Simulation summary

compound, space group, case, theory, remark, result
bare platinum(111), -, "reaction Ru(tmm)(CO)3 → C7H5O3Ru* + H* (by C-H scission; Ru(tmm)(CO)3 = tricarbonyl(trimethylenemethane)ruthenium) at a full inhibitor layer of trimethoxy(propyl)silane (bound by Si(nPr)(OMe)3 → SiC6H15O3* + ½ H2; 1.8 per nm²), cell footprint 1.67 nm²", rev-vdW-DF2//r²SCAN+rVV10, not checked against measurements, "ΔE, separated reactants → adsorbed products 0.37 eV"
non-crystalline Ga-Zn oxide of metal composition Ga:Zn = 5:1, -, "O atom (of a hydroxyl; neighbours Ga at 1.96 Å (which has 5 O), Ga at 2.02 Å (5 O), Ga at 2.30 Å (5 O); H at 0.974 Å; 0.97 Å from the defect) at interstitial H (charge -1; as a hydroxyl; nearest metals Ga at 2.5 Å, Ga at 2.6 Å, Ga at 2.6 Å, Ga at 2.7 Å and Ga at 2.8 Å)", HSE06 on r²SCAN geometries, "such values missed their lab check; a learned potential made the glass; metals trap two of the electrons, and in HSE06 such forms are almost never as stable as charge +1", ¹⁷O NMR quadrupolar coupling parameter C_Q -6.85 MHz; EFG asymmetry parameter η 0.36
Rh substitutional at the Mo site of freestanding single-layer 2H-MoTe2, -, -, rev-vdW-DF2, -, preferred charge state when the Fermi level lies at the middle of the band gap 0.00 e
Ruddlesden-Popper phase Ba3Ti2O7, -, "(001) film at 0% biaxial strain, space group Fmm2", PBEsol, not checked against measurements, strain-induced energy change ΔE from the zero-stress state 0.1 meV per formula unit; ⟨σ∥⟩ (tension positive) 0.0 GPa
monoclinic HfO2, P21/c, "S-N pair (S_O–N_O), charge -1, on the O site with 3 Hf at 2.04 to 2.14 Å and the O site with 4 Hf at 2.14 to 2.25 Å, atom: Hf with 5 O at 2.10 to 2.22 Å, 1 N at 2.12 Å and 1 S at 2.38 Å, 2.1 Å from the defect", r²SCAN ΔSCF, "such values missed their lab check, which had only other elements; the frozen core may make Hf's shifts 10 to 20% too large", Hf 4f XPS chemical shift relative to the defect-free host -0.82 eV; initial-state contribution to the Hf 4f core-level shift relative to the perfect crystal -0.57 eV; final-state contribution to the Hf 4f core-level shift relative to the perfect crystal -0.25 eV
amorphous Al2O3 with 7.2 OH per nm², -, "reaction Mo(cht)(CO)3 → Mo(cht)(CO)2* + CO (Mo(cht)(CO)3 = tricarbonyl(cycloheptatriene)molybdenum) at a full inhibitor layer of aniline (bound by aniline + OH* → C6H6N* + H2O; 4.5 per nm²), 1.11 nm² cell", HSE06-D3(BJ)//r²SCAN+rVV10, "not checked against measurements; a structure isn't fully relaxed; from a constrained structure, not a true saddle; one patch of a glass that a learned potential made; other bonds change too; the slab has a lower form", "TS energy relative to separated reactants 7.90 eV; transition-state energy relative to the adsorbed state 8.53 eV; inhibitor-induced shift in transition-state energy (inhibited minus uninhibited surface, each at its best site) 7.63 eV"
free pair of neutral rubidium and indium atoms, -, in the lowest electronic state located, scalar-relativistic r²SCAN, -, highest occupied molecular orbital (HOMO) energy at r = 2.2 Å -2.76 eV; highest occupied molecular orbital (HOMO) energy at r = 2.4 Å -2.66 eV; highest occupied molecular orbital (HOMO) energy at r = 2.6 Å -2.57 eV; highest occupied molecular orbital (HOMO) energy at r = 2.8 Å -2.48 eV; highest occupied molecular orbital (HOMO) energy at r = 3 Å -2.74 eV
Co, Fm-3m, "freestanding 0.49-nm-thick (110)-oriented thin film, 4-layer slab", PBEsol, this method missed its lab check on elements' work functions, Φ 4.49 eV
polar orthorhombic (Pca21) Hf0.5Zr0.5O2 with Al on 6.25% of the cation sites and compensating vacancies on 1.56% of the O sites, -, "(111) film at 0% biaxial strain, one quasi-random Hf15Zr15Al2O63 cell, uniform polarization reversal with oxygen crossing the cation planes, through Pbcm", HSE06 on r²SCAN+rVV10 geometries, -, calculated band gap Eg (at the transition state) 4.93 eV
"benzene adsorbed on Si(100)-(2×1), with one OH and one H on each dimer, and every OH on the same side of the row", -, 0.85 intact molecules per nm², r²SCAN+rVV10, -, "total Bader charge summed over the adsorbate atoms, net of nuclear charge 0.02 e; vacuum energy level shift on adsorption -0.14 eV"
As2Se3, C2/m, W interstitial, DD-RSH-CAM, -, "nearest-neighbour W–Se distance, charge state +4 2.43 Å; nearest-neighbour W–Se distance, charge state +2 2.28 Å; nearest-neighbour W–Se distance, charge state +1 2.34 Å; nearest-neighbour W–Se distance, charge state 0 2.34 Å; nearest-neighbour W–Se distance, charge state -2 2.34 Å"
ScAl7N8, Cm, "Ba on the Sc site, atomically ordered alloy", DD-RSH-CAM, this method missed its lab check, (2+/+) defect level above the top of the valence band 1.29 eV; (2+/+) defect level below the bottom of the conduction band 4.72 eV; (+/0) defect level above the top of the valence band 1.88 eV; (+/0) defect level below the bottom of the conduction band 4.13 eV; (0/-) defect level above the top of the valence band 2.51 eV; (0/-) defect level below the bottom of the conduction band 3.50 eV